Formula  System  Method  Remark  Result
amorphous WO3 with 4.1 OH per nm² (a model of tungsten's native oxide)  MoO2Cl2 adsorbed on a full inhibitor layer of (dimethylamino)trimethylsilane (bound by SiMe3(NMe2) + H* → SiC3H9* + C2H7N; 2.7 per nm²), 1.46 nm² cell, gas at 10 Pa  transition-state theory on r²SCAN+rVV10  not checked against measurements; one patch of a glass that a learned potential made; with estimated vibrations  common logarithm of the fraction of sites occupied by the intact molecule at equilibrium at 400 °C, disregarding reactions -10.1
bare copper(111)  thiophene adsorbed, lateral cell area 0.88 nm², under 10 Pa of gas  transition-state theory on optB88-vdW//r²SCAN+rVV10  not checked against measurements  common logarithm of the fraction of sites occupied by the intact molecule at equilibrium at 250 °C, disregarding reactions -6.2
a-HfO2 with an OH site density of 6.7 sites/nm²  HfCl4 adsorbed on a full inhibitor layer of trimethoxy(propyl)silane (bound by Si(nPr)(OMe)3 + H* → SiC5H13O2* + CH4O; 2.5 per nm²), less one molecule per cell,, lateral cell area 1.19 nm², under 10 Pa of gas  transition-state theory on rev-vdW-DF2//r²SCAN+rVV10  not checked against measurements; one patch of a glass that a learned potential made; with estimated vibrations  common logarithm of the fraction of sites occupied by the intact molecule at equilibrium at 250 °C, disregarding reactions -0.2
bare Ru(0001)  (cyclopentadienyl)trimethoxohafnium adsorbed, 1.01 nm² cell, gas at 10 Pa  transition-state theory on r²SCAN+rVV10  -  common logarithm of the fraction of sites occupied by the intact molecule at equilibrium at 250 °C, disregarding reactions 0.0
a-SiO2 with an OH site density of 4.1 sites/nm²  tetrakis(tert-butoxo)hafnium adsorbed on a full inhibitor layer of acetic acid (bound by AcOH + OH* → C2H3O2* + H2O; 3.4 per nm²), less one molecule per cell,, lateral cell area 1.45 nm², under 10 Pa of gas  transition-state theory on r²SCAN+rVV10  not checked against measurements; one patch of a glass that a learned potential made; the slab has a lower form; with estimated vibrations  common logarithm of the fraction of sites occupied by the intact molecule at equilibrium at 250 °C, disregarding reactions -8.6
a-Al2O3 with an OH site density of 7.2 sites/nm²  MoF6 adsorbed on a full inhibitor layer of ethanol (bound by EtOH + OH* → C2H5O* + H2O; 5.4 per nm²), lateral cell area 1.11 nm², under 10 Pa of gas  transition-state theory on rev-vdW-DF2//r²SCAN+rVV10  not checked against measurements; one patch of a glass that a learned potential made; the adsorbed precursor has a lower state, perhaps behind a barrier; the slab has a lower form; with estimated vibrations  common logarithm of the fraction of sites occupied by the intact molecule at equilibrium at 400 °C, disregarding reactions -12.4
amorphous Si3N4 with 4.3 NH2 and 4.3 NH per nm², carrying the product of Ru(tmm)(CO)3 → Ru(tmm)(CO)2* + CO  H2 adsorbed, lateral cell area 1.16 nm², under 10 Pa of gas  transition-state theory on r²SCAN+rVV10  not checked against measurements; one patch of a glass that a learned potential made; the slab has a lower form  common logarithm of the fraction of sites occupied by the intact molecule at equilibrium at 250 °C, disregarding reactions -7.9
bare molybdenum(110)  MoO2Cl2 adsorbed on a full inhibitor layer of chlorotrimethylsilane (bound by SiMe3Cl → SiC3H9* + Cl*; 2.0 per nm²), less one molecule per cell,, lateral cell area 1.54 nm², under 10 Pa of gas  transition-state theory on r²SCAN+rVV10  not checked against measurements; with estimated vibrations  common logarithm of the fraction of sites occupied by the intact molecule at equilibrium at 400 °C, disregarding reactions 0.0
bare TiSi2 (C54) (001)  tetrakis(dimethylamido)hafnium adsorbed on a full inhibitor layer of aniline (bound by aniline → C6H6N* + H*; 4.5 per nm²), lateral cell area 1.57 nm², under 10 Pa of gas  transition-state theory on rev-vdW-DF2//r²SCAN+rVV10  not checked against measurements; the slab has a lower form; with estimated vibrations  common logarithm of the fraction of sites occupied by the intact molecule at equilibrium at 250 °C, disregarding reactions -10.9
bare W(110)  HfCl4 adsorbed on a full inhibitor layer of (dimethylamino)dimethyl(octyl)silane (bound by SiMe2(nOct)(NMe2) → SiC11H26N* + CH3*; 1.3 per nm²), 1.48 nm² cell, gas at 10 Pa  transition-state theory on rev-vdW-DF2//r²SCAN+rVV10  not checked against measurements; it binds more strongly between the inhibitors; rates may be too high at low temperature; with estimated vibrations  common logarithm of the fraction of sites occupied by the intact molecule at equilibrium at 250 °C, disregarding reactions -8.9
amorphous Ta2O5 with 4.7 OH per nm²  MoCl5 adsorbed on a full inhibitor layer of acetic acid (bound by AcOH + OH* → C2H3O2* + H2O; 3.9 per nm²), 1.27 nm² cell, gas at 10 Pa  transition-state theory on r²SCAN+rVV10  not checked against measurements; one patch of a glass that a learned potential made; the slab has a lower form; with estimated vibrations  common logarithm of the fraction of sites occupied by the intact molecule at equilibrium at 400 °C, disregarding reactions -3.0
clean TiN(100)  SiH2I2 adsorbed on a full inhibitor layer of aniline (bound by aniline → C6H6N* + ½ H2; 4.5 per nm²), less one molecule per cell,, lateral cell area 1.78 nm², under 10 Pa of gas  transition-state theory on r²SCAN+rVV10  not checked against measurements; with estimated vibrations  common logarithm of the fraction of sites occupied by the intact molecule at equilibrium at 400 °C, disregarding reactions -7.7
Si0.5Ge0.5(100)-(2×1) slab with one H adsorbed on each atom of the surface dimers  Mo(CO)6 adsorbed, lateral cell area 1.22 nm², under 10 Pa of gas  transition-state theory on HSE06-D3(BJ)//r²SCAN+rVV10  not checked against measurements; one random arrangement of the alloy  common logarithm of the fraction of sites occupied by the intact molecule at equilibrium at 250 °C, disregarding reactions -8.0
bare cobalt(0001)  tetrakis(dimethylamido)hafnium adsorbed on a full inhibitor layer of (dimethylamino)trimethylsilane (bound by SiMe3(NMe2) → SiC5H14N* + ½ H2; 2.0 per nm²), less one molecule per cell,, lateral cell area 1.47 nm², under 10 Pa of gas  transition-state theory on rev-vdW-DF2//r²SCAN+rVV10  not checked against measurements; with estimated vibrations  common logarithm of the fraction of sites occupied by the intact molecule at equilibrium at 250 °C, disregarding reactions -6.3
amorphous TiO2 with 4.1 OH per nm²  H2O adsorbed on a full inhibitor layer of acetylacetone (enol) (bound by Hacac + OH* → C5H7O2* + H2O; 2.0 per nm²), 1.46 nm² cell, gas at 10 Pa  transition-state theory on HSE06-D3(BJ)//r²SCAN+rVV10  r2SCAN+rVV10 missed its lab check on layers' densities and losses; one patch of a glass that a learned potential made  common logarithm of the fraction of sites occupied by the intact molecule at equilibrium at 250 °C, disregarding reactions -5.7
(3 NH2 + 1 NH3) per 4 top Al atoms on AlN(0001)  bis(ethylcyclopentadienyl)ruthenium adsorbed, lateral cell area 1.00 nm², under 10 Pa of gas  transition-state theory on r²SCAN+rVV10  not checked against measurements; crowded by its periodic images; the polar slab has an unscreened field  common logarithm of the fraction of sites occupied by the intact molecule at equilibrium at 250 °C, disregarding reactions -6.4
H/Ge(100)-(2×1) at one H per dimer atom  SiH4 adsorbed, lateral cell area 1.28 nm², under 10 Pa of gas  transition-state theory on HSE06-D3(BJ)//r²SCAN+rVV10  not checked against measurements  common logarithm of the fraction of sites occupied by the intact molecule at equilibrium at 250 °C, disregarding reactions -7.2
bare platinum(111)  tricarbonyl(trimethylenemethane)ruthenium adsorbed on a full inhibitor layer of trimethoxy(propyl)silane (bound by Si(nPr)(OMe)3 → SiC6H15O3* + ½ H2; 1.8 per nm²), less one molecule per cell,, lateral cell area 1.67 nm², under 10 Pa of gas  transition-state theory on optB88-vdW//r²SCAN+rVV10  not checked against measurements; with estimated vibrations  common logarithm of the fraction of sites occupied by the intact molecule at equilibrium at 250 °C, disregarding reactions 0.0
H/Si(100)-(2×1) at one H per dimer atom  Mo(C6H6)2 adsorbed, lateral cell area 1.18 nm², under 10 Pa of gas  transition-state theory on rev-vdW-DF2//r²SCAN+rVV10  not checked against measurements; a structure isn't fully relaxed  common logarithm of the fraction of sites occupied by the intact molecule at equilibrium at 250 °C, disregarding reactions -7.7